Calculations on Rb₂NaAlO₃ (space group C2/m) with r²SCAN yield an average volume per atom of 17.2 Å³ per atom. With r2SCAN+rVV10, we obtain for Rb₂Pt₂Cd (space group R3̄m) an average volume per atom of 39.5 Å³ per atom.